Calculated properties

Bi2ScSbSe6 (space group Cm, no. 8) | PET-MAD-S 1.6+D3(BJ) (machine-learned potential) | E_f -0.77 eV/atom
Al4Ir2Mn (space group R-3m, no. 166) | optB88-vdW (remark: doubtful: it includes the strain energy of another functional's geometry) | E_f -0.74 eV/atom
MgYAu4Zn2 (space group R-3m) | r²SCAN | E_f -0.55 eV/atom
PtZnIn (space group F-43m) | r2SCAN+SOC (remark: doubtful: it includes the strain energy of another functional's geometry) | E_f -0.46 eV/atom
CuRhIrSc3 (space group C2/m, no. 12) | r²SCAN | E_f -0.84 eV/atom
InIr4Ca2Ge3 (space group P-4m2, no. 115) | r2SCAN-L (remark: doubtful: it includes the strain energy of another functional's geometry) | E_f -0.59 eV/atom
Mg5In4Al (space group P4/mmm) | HSE (remark: doubtful: it includes the strain energy of another functional's geometry) | E_f -0.09 eV/atom
WTa2S5Se (space group Cm, no. 8), 2D sheet, layer count 1 | LDA (remark: doubtful: it includes the strain energy of another functional's geometry) | E_f -1.06 eV/atom
In9Au3SrBa2 (space group Fmm2, no. 42) | vdW-DF2 (remark: doubtful: it includes the strain energy of another functional's geometry) | E_f -0.35 eV/atom
MgZn5Sc3As6 (space group R3) | r²SCAN | E_f -0.65 eV/atom
ordered SnS0.5Se1.5 (space group Pmn21, no. 31), 2D sheet, layer count 1 | r2SCAN+D3(BJ) | E_f -0.39 eV/atom
Hf2Ti2N3 (space group C2/m) | optB88-vdW (remark: doubtful: it includes the strain energy of another functional's geometry) | E_f -1.93 eV/atom
Fe2Ge (space group I4/mmm, no. 139) | r2SCAN+rVV10 (remark: doubtful: it includes the strain energy of another functional's geometry) | E_f 0.00 eV/atom
Ni8Fe3 (space group C2/m, no. 12) | r²SCAN | E_f -0.10 eV/atom
Rh2CsAs2 (space group I4/mmm, no. 139) | r²SCAN | E_f -0.74 eV/atom
HfSeTe (space group P-3m1, no. 164) | SevenNet-0 (machine-learned potential) (remark: doubtful: it includes the strain energy of another functional's geometry) | E_f -1.09 eV/atom
LiNaTe (space group P4/nmm, no. 129) | r²SCAN | E_f -1.18 eV/atom
Pb2ZnO2Cl2 (space group C2/m), sheet, 1 layer | vdW-DF-cx (remark: doubtful: it includes the strain energy of another functional's geometry) | E_f -1.35 eV/atom
Zn8Cu3Sr3 (space group Immm, no. 71) | HSE | E_f -0.15 eV/atom
RuCoGaGe (space group F-43m) | HSE (remark: doubtful: it includes the strain energy of another functional's geometry) | E_f -0.18 eV/atom
ordered Pt3Al0.25Ga0.75 (space group P-42m, no. 111) | BEEF-vdW (remark: doubtful: it includes the strain energy of another functional's geometry) | E_f -0.48 eV/atom
NiTaSi (space group R-3m, no. 166) | r²SCAN | E_f -0.19 eV/atom
AlAg2 (space group C2/c, no. 15) | r2SCAN+SOC (remark: doubtful: it includes the strain energy of another functional's geometry) | E_f -0.05 eV/atom
InPtRh2 (space group I4/mmm, no. 139) | r2SCAN+SOC (remark: doubtful: it includes the strain energy of another functional's geometry) | E_f -0.25 eV/atom